## 6H-zinc selenide, +3% uniaxial strain parallel to [1$\bar{1}$00]
GGA-PBEsol results
hole mass (harmonic mean over directions): 0.234 m_e
energy relative to the unstrained cell: 4.600 meV/atom
uniaxial stress, positive in tension: 2.376 GPa
experimental value: unstrained ZnSe (zincblende, F-43m): hole mass 0.6 m_e

## BAl2N3 (space group Immm)
GGA-PBE results
hole mass (harmonic mean over directions): 0.587 m_e

## Ga$_2$InP$_3$ (space group I$\bar{4}$m2, tetragonal)
rev-vdW-DF2 results
hole mass (harmonic mean over directions): 0.150 m_e

## Pb$_5$Se$_2$Te$_3$ (space group C2/m, monoclinic), +1% (001) biaxial strain
r²SCAN results
hole mass (harmonic mean over directions): 0.119 m_e

## SrPbTi2O6 (space group P4/mmm)
GGA-PBE results
remark: doubtful
hole mass (harmonic mean over directions): 1.470 m_e

## R-niobium pentoxide, uniaxial [100] strain of +2%, laterally clamped
PW91 results
hole mass (harmonic mean over directions): 2.134 m_e
energy relative to the unstrained cell: 4.350 meV/atom
uniaxial stress, positive in tension: 5.075 GPa

## YCl$_3$ (yttrium chloride), atomically thin sheet
r²SCAN results
hole mass (harmonic mean over directions): 2.963 m_e

## Ga$_2$SeS (space group P6$_3$mc, hexagonal), (0001) biaxial strain, ε$_∥$ = +1.5%, ε$_⊥$ = 0
r²SCAN results
hole mass (harmonic mean over directions): 0.355 m_e

## SnPbO$_2$, atomically thin sheet, biaxially strained in plane by +1.6%
DFT-LDA results
hole mass (harmonic mean over directions): 3.697 m_e

## TaSbO$_5$ (space group P2/m, monoclinic)
r²SCAN results
hole mass (harmonic mean over directions): 1.583 m_e

## Ga$_4$InAlN$_6$ (space group Cm, monoclinic), under +0.75% shear between [100] and [010]
GGA-PBE results
hole mass (harmonic mean over directions): 0.491 m_e
energy relative to the unstrained cell: 0.204 meV/atom
shear stress: 0.715 GPa

## In2GaAlSe6, sheet, +3% biaxial strain in its plane
revPBE+D3(BJ) results
hole mass (harmonic mean over directions): 0.547 m_e

## Sc3GaO6 (space group R3)
r2SCAN+D3(BJ)-ATM results
hole mass (harmonic mean over directions): 1.401 m_e

## HfSi2O6 (space group C222), +5.4% shear strain between [100] and [010]
GGA-PBE results
remark: doubtful
hole mass (harmonic mean over directions): 2.250 m_e

## Sn$_3$N$_4$ (tin nitride) (space group I$\bar{4}$3d, cubic)
r2SCAN+D3(BJ) results
remark: doubtful
hole mass (harmonic mean over directions): 1.327 m_e

## Al$_3$GaB$_2$As$_6$ (space group Cm, monoclinic), (001) biaxial strain, ε$_∥$ = -1.5%, ε$_⊥$ = 0
rSCAN results
hole mass (harmonic mean over directions): 0.255 m_e

## CePbGa2O6 (space group R32)
GGA-PBE results
remark: doubtful: the differences between the cells may be largely numerical noise or rounding
hole mass (harmonic mean over directions): 1.870 m_e

## Ta$_2$O$_5$ (tantalum pentoxide) (space group Pmmn, orthorhombic)
GGA-PBE results
hole mass (harmonic mean over directions): 2.268 m_e

## MoWO$_6$ (space group P4cc, tetragonal), (001) biaxial strain, ε$_∥$ = -2.25%, ε$_⊥$ = 0
r²SCAN results
hole mass (harmonic mean over directions): 1.064 m_e
energy relative to the unstrained cell: 10.53 meV/atom
mean in-plane stress, positive in tension: -5.579 GPa

## GeSiS$_2$Se$_2$ (space group C2, monoclinic), +0.5% uniaxial strain parallel to [001]
GGA-PBEsol results
hole mass (harmonic mean over directions): 1.042 m_e
energy relative to the unstrained cell: 0.053 meV/atom
uniaxial stress, positive in tension: 0.135 GPa

## ScGa2AlO6 (space group R3)
GGA-PBE results
remark: doubtful
hole mass (harmonic mean over directions): 2.148 m_e

## B$_3$AsSb$_2$ (space group P3m1, trigonal)
GGA-PBE results
hole mass (harmonic mean over directions): 0.284 m_e

## LuCs$_3$Cl$_3$Br$_3$ (space group R3m, rhombohedral)
GGA-PBE results
remark: doubtful
hole mass (harmonic mean over directions): 2.736 m_e

## HfZr2TiO8 (space group Pm), +0.5% uniaxial strain along [001]
GGA-PBEsol results
hole mass (harmonic mean over directions): 2.646 m_e
energy relative to the unstrained cell: 0.061 meV/atom
uniaxial stress, positive in tension: 0.202 GPa